{"formula": "HfNi9Si2", "sg": "P4/mmm", "xc": "DFT-LDA", "density of states within about 0.4 eV of the Fermi level [states/eV per atom]": 0.567}
{"formula": "Mo3Ta4", "sg": "I4/mmm, No. 139", "case": "substitutional Hf impurity at the Ta site (Hf_Ta) (14-fold site), sublattice concentration 1/20", "xc": "r2SCAN meta-GGA", "substitution energy [eV]": 0.59}
{"formula": "PdTa", "sg": "P4/nmm, No. 129", "case": "substitutional Ca impurity at the Pd site (Ca_Pd), sublattice concentration 1/16", "xc": "HSE06 hybrid DFT", "density of states within about 0.4 eV of the Fermi level [states/eV per atom]": 0.527}
{"formula": "Zn2Cd3SeTe4", "sg": "I-4m2, No. 119", "case": "(100) face, 4.4 Å thick film", "xc": "BEEF-vdW", "computed smallest direct gap [eV]": 1.568}
{"formula": "MgV4O10", "sg": "P-1", "xc": "PBEsol+DMFT", "largest lasting moment of a d shell in the paramagnet [μB]": 0.952, "largest instantaneous moment of a d shell [μB]": 1.567}
{"formula": "Ir3Ru7", "sg": "P-6m2, No. 187", "case": "substitutional Fe impurity at the Ru site (Fe_Ru) (site 4 of 4), 4.76% Fe-doped", "xc": "PBEsol+DMFT", "largest lasting moment of a d shell in the paramagnet [μB]": 0.954, "largest instantaneous moment of a d shell [μB]": 2.118}
{"formula": "Ga2Mo2C", "sg": "P63/mmc, No. 194", "xc": "r2SCAN+D3(BJ)-ATM", "density of states within about 0.4 eV of the Fermi level [states/eV per atom]": 0.395}
{"formula": "Mg4CdZnO6", "sg": "C2/m", "case": "neutral Mg vacancy (site 1 of 2), 24-atom cell", "xc": "r2SCAN+D3(BJ)", "net spin moment of the cell [μB]": 2, "largest spin moment on one atom [μB]": 0.428}
{"formula": "Chevrel-phase Mo6YS8", "case": "neutral S vacancy (V_S) (next to 3 Mo and 1 Y), 30-atom supercell, referenced to the pure elements", "xc": "DFT (PBEsol)", "formation energy [eV]": 3.58}
{"formula": "NbW3Mo2C3", "sg": "P3m1", "case": "V substituting for Nb, 1 in 4", "xc": "DFT-LDA", "density of states within about 0.4 eV of the Fermi level [states/eV per atom]": 0.452}
{"formula": "BeO", "sg": "Pm-3n, No. 223", "case": "neutral Be vacancy (V_Be), 48-atom supercell", "xc": "mTASK", "net spin moment of the cell [μB]": 2, "largest spin moment on one atom [μB]": 0.404}
{"formula": "Sc5Y3N8", "sg": "Cm, No. 8", "case": "substitutional As impurity at the N site (As_N) (site 4 of 8), sublattice concentration 1/16", "xc": "DFT (PBEsol)", "density of states within about 0.4 eV of the Fermi level [states/eV per atom]": 0.072}
{"formula": "Co5Fe2Ti", "sg": "I4/mmm, No. 139", "case": "(100) face, 3.9 Å thick film", "xc": "DFT (PBEsol)", "remark": "doubtful", "surface energy [J/m²]": 2.55}
{"formula": "Al2RuTi", "sg": "F-43m, No. 216", "case": "neutral Ti antisite on the Ru site (Ti_Ru), 32-atom supercell, referenced to the pure elements", "xc": "LAK", "remark": "doubtful: it includes the strain energy of another functional's geometry", "formation energy [eV]": 2.71}
{"formula": "IrTiZr", "sg": "C2/m, No. 12", "xc": "r2SCAN meta-GGA", "lattice constant a [Å]": 8.979, "lattice constant b [Å]": 5.376, "lattice constant c [Å]": 5.510}
{"formula": "akimotoite (MgSiO3)", "sg": "R-3, No. 148", "case": "substitutional Ga impurity at the Si site (Ga_Si), sublattice concentration 1/8", "observed": "undoped MgSiO3 (enstatite, Pbca): band gap 8.8 eV (300 K, normal-incidence specular reflectance)", "xc": "PBE0", "computed widest gap near the Fermi level [eV]": 7.218, "computed gap between filled and empty levels [eV]": 0.000, "net spin moment of the cell [μB]": 1, "largest spin moment on one atom [μB]": 0.126}